Computed values

Calculations on Be on Mo's site in amorphous MoN (mean over sites) with RPBE on r2SCAN geometries (remark: not checked against measurements; a learned potential made the glass; some hops differ from the host atom's; only 1 site gave a value; sites were chosen for an easy hop of the host's atom) yield a binding energy to a neighboring Mo vacancy (positive = attractive) of 0.46 eV and a relative activation energy for vacancy hopping vs Mo (barrier difference less binding) of -0.81 eV.
With r2SCAN ΔSCF, we obtain for S_O-Al_Si in alpha-quartz SiO2 [P3_221] (charge +3, atom: Al with 4 O at 1.65 to 1.89 Å, part of the defect) (remark: such values missed their lab check, which had only other elements) an Al 2p binding energy minus that of aluminum substituting for silicon in charge state -1 of 6.47 eV, an Al 2p initial-state CLS vs. Al_Si (q = -1) of 6.62 eV and an Al 2p XPS shift due to final-state effects (referenced to aluminum substituting for silicon in the -1 charge state) of -0.15 eV.
Calculations on the band of the wag of GeH2 bonded to two Ge (one mode per cell) at the reacting site after the step Ge2H6(g) → Ge2H5* + H* (at neighbouring atoms of two dimers in one row (bare Si and bare Ge)) on pristine Si(001)(2×1) (2.4 nm² cell) with rev-vdW-DF2 (remark: the product may have lower forms) yield a ν̃_harm of 566 cm⁻¹.
With r2SCAN meta-GGA, we obtain for a vacancy of Hf next to interstitial H in monoclinic HfO2 [P21/c] (net spin 1 μB at charge -2 and 0 μB at charge -3) (remark: one charge is never the lowest (negative U); the host also self-traps holes; such energies were too low in their lab check) a vertical photoionization energy for hole emission from charge state -2 of 2.37 eV.
With DD-PBE0 on HSE06 geometries, we obtain for Co on Ge's site in diamond-cubic Ge [Fd-3m] (at the measured lattice, charge -1, spin 1, about C3v symmetry, nucleus: Ge with 1 Co at 2.39 Å and 3 Ge at 2.44 to 2.46 Å, 2.39 Å from the atom with the most spin) (remark: a mean over unlike nuclei or directions; sensitive to the k-mesh) a spin-up minus spin-down electron count in the atom's Voronoi cell of -0.056 electrons.
With r2SCAN meta-GGA, we obtain for the Mg_Zr defect in monoclinic ZrO2 [P2_1/c] (net spin 1 μB at charge +1 and 0 μB at charge 0) (remark: the same atoms are lower as another defect; such barriers missed their lab check, and real ones can be far lower) a classical electron-capture energy barrier from the crossing of the configuration-coordinate curves, initial charge +1 of 1.39 eV.
Calculations on Sc_Hf-Al_Zr in ordered Hf0.5Zr0.5O2 [Pc] (polar orthorhombic phase, Hf and Zr in alternate (001) planes, charge -1, spin 1/2, about C1 symmetry, nucleus: Zr with 7 O at 2.01 to 2.41 Å, 2.41 Å from the atom with the most spin) with HSE06 hybrid DFT (remark: this charge is never the stable one; the isotropic part is numerically unsure by about 3 MHz; the isotropic part lacks core polarization) yield an isotropic hyperfine parameter a for zirconium-91 of 6.79 MHz.
Calculations on cyclo-C(CH2O)CHCHCHCH adsorbed on Ir(100) with rev-vdW-DF2 yield a smallest bond length between O of the adsorbate and Ir of the surface of 2.10 Å, a smallest bond length between C of the adsorbate and Ir of the surface of 2.14 Å, a d(O–C) in the adsorbate of 1.44 Å and a r_max(C–C), adsorbate-internal bonds of 1.52 Å.
With TASK, we obtain for As incorporated in place of trivalent C (bonded to three Si) near the interface between SiO2 and basal-plane 4H-SiC (1.0 Å into the 4H-SiC from interface 2, the C face, (000-1), of 4H-SiC against SiO2) (remark: one site in one model; shallow levels aren't counted) a stable charge state q for all Fermi levels in the 4H-SiC gap of 0.00 e.
Calculations on Sc_Al-O_N in AlN (charge 0, spin 1/2, about C1 symmetry, nucleus: Al with 4 N at 1.87 to 1.90 Å, 5.28 Å from the atom with the most spin) with PBEsol on HSE06 geometries yield an e²qQ/h of ²⁷Al of 1.87 MHz and a spin-up minus spin-down electron count in the atom's Voronoi cell of 0.012 electrons.
Calculations on gaseous Al(allyl)3 (name: tris(allyl)aluminium) with G0W0@ωB97X-D3(BJ)//ωB97X-D3(BJ) (remark: not checked against measurements) yield a binding energy of occupied level 2, counted from the highest, with levels of like energy grouped of 8.8 eV, a binding energy of occupied level 3, counted from the highest, with levels of like energy grouped of 9.2 eV, a binding energy of occupied level 4, counted from the highest, with levels of like energy grouped of 11.2 eV, a binding energy of occupied level 5, counted from the highest, with levels of like energy grouped of 12.4 eV, a binding energy of occupied level 6, counted from the highest, with levels of like energy grouped of 13.0 eV and a binding energy of occupied level 7, counted from the highest, with levels of like energy grouped of 13.4 eV.
With HSE06 hybrid DFT, we obtain for Hf_Al-Ca_Al in corundum (Al2O3) (charge -1, spin 1/2, about C3 symmetry, nucleus: Hf with 6 O at 2.06 to 2.13 Å, part of the defect and with the most spin) (remark: hardly checked against measurements for such a metal; the orbital term is left out, and may be large; the isotropic part lacks core polarization) an isotropic component of the ¹⁷⁷Hf hyperfine tensor of 47.7 MHz and an axial part (A∥ − A_iso)/2 of the ¹⁷⁷Hf hyperfine tensor of 11.8 MHz.